Computed values

reactant complex of the gas-phase reaction Al(CH3CH(CH3)O)(CH3)2 + Si(OH)3(Si(OH)3) → Al(Si(OH)3)(CH3)2 + Si(OH)3(OCH(CH3)2), singlet; second reactant: a molecular model of an oxygen vacancy, which is an Si-Si bond; surface modeled: silica; PW6B95-D3(BJ)//ωB97X-D3(BJ) (remark: not checked against measurements); relative enthalpy at 298 K (vs. separated reactants): -117.1 kJ mol⁻¹